DFT results

Within DFT-LDA, rhombohedral sodium ferrite(11-20) surface (R-3m, rhombohedral) (5.7-Å-thick slab) is found to have a surface energy of 1.45 J/m².

A nanosheet of ZrSnN₂Cl₂ was studied in DFT (PBE), where its electron affinity equals 6.02 eV.

The Zrᵢ× defect in trigonal zirconium(IV) telluride (P-3m1, trigonal) (biaxially strained by -0.75% in the (0001) plane, cell of 27 atoms) was studied in PBE+D3(BJ), where its density of states within about 0.4 eV of the Fermi level equals 0.416 states/eV per atom.

trigonal Mg₂ZnO₃ (P-3m1, trigonal) was studied in hybrid DFT (HSE06), where its computed band gap equals 4.90 eV.

In3Te4 (R-3m) was studied in DFT-LDA, where its density of states within about 0.4 eV of the Fermi level equals 0.293 states/eV per atom.

cubic NaCd₃ (Fm-3m, cubic) was studied in DFT (PBE), where its volume equals 23.1 Å³ per atom.

orthorhombic ordered AlP₀.₅As₀.₅ (Pmn2₁, orthorhombic) was studied in DFT-LDA (remark: doubtful), where its mean electron effective mass equals 0.33 electron masses.

rhombohedral AgLiCl₂(10-10) surface (R-3m, rhombohedral) (4.3-Å-thick slab) was studied in DFT (PBEsol), where its surface energy equals 0.25 J/m².